First-principles data

orthorhombic ordered CoGa0.25Al0.75 (Pmmm), (011) slab, top layer CoAl, then CoAl and CoGa
functional: r²SCAN
WF: 4.25 eV

hexagonal Sc3Ni2Zn3 (P-62m), (11-20) slab, top layer 2 Sc, then Zn
functional: r²SCAN
WF: 3.30 eV

cubic Ti8ON7 (Fm-3m), (111) slab, top layer half a plane of Ti, then 4 N
functional: r²SCAN
WF: 3.75 eV

NiPdP (P-62m), (11-21) surface, ending in NiP over Pd
functional: r²SCAN
WF: 5.02 eV

tetragonal Nb5Mn4P4 (I4/m), (110) slab, top layer half a plane of P, then Nb
functional: r²SCAN
WF: 4.56 eV

trigonal NiIr2F9 (P321), (10-10) slab, top layer F, then F and IrF2
functional: r²SCAN
WF: 7.11 eV

LaRhIn (P-62m), (10-10) surface, ending in La over Rh
functional: r²SCAN
WF: 2.77 eV

Nb2GeSiSb2 (P-4m2), (101) surface, ending in half a plane of Sb over Sb and Si
functional: r²SCAN
WF: 4.68 eV